First-principles data

* abstraction reaction Al(C2H5)3 + OH → Al(CH3CH)(C2H5)2 + H2O in the gas phase: PBE0-D3(BJ)//ωB97X-D3(BJ) (remark: the same calculation in ωB97M-V missed its lab check on activation energies; the saddle lies below the separated products) activation enthalpy at 298 K (from separated reactants, doublet path) -144.6 kJ/mol
* gas-phase addition pathway from VOCl3 + SiH4 to VH(SiH3O)Cl3: PBE0-D3(BJ)//ωB97X-D3(BJ) (remark: not checked against measurements) activation enthalpy at 298 K (from separated reactants, singlet path) 95.4 kJ/mol